Q: What does r²SCAN with HSE06 band edges give for a calcium-on-antimony antisite defect in weberite-type calcium pyroantimonate (site 4d at 0.25 0.25 0.75) (remark: further charges may be stable)?
A: The zero-phonon transition energy for electron capture by the q = -2 defect is 1.81 eV, the reorganization energy for electron capture by the q = -2 defect is 1.49 eV, the avg. phonon energy (e⁻ capture at q = -2) is 60 meV, the lower limit of the Huang-Rhys parameter for electron capture at q = -2 is 24.7 and the classical nonradiative multiphonon (NMP) barrier for electron capture in charge state -2 is 0.02 eV.